First-principles data

## monolayer SnSe on Ru(11-20)
r2SCAN+rVV10 results
remark: the sheet didn't stay whole
interlayer spacing at the contact: 1.139 Å